[DFT-r2SCAN] Mg3AgIn12 (P4/mmm), neutral In vacancy (site 1 of 5), 32-atom cell, from the pure elements: formation energy E_f = 0.4 eV
[r2SCAN+D4] In₂Li₂S₆Si (No. 9), neutral Li antisite on the Si site (Li_Si), pure-element reservoirs, 44-atom supercell (remark: doubtful: it includes the strain energy of another functional's geometry): formation energy E_f = 2.9 eV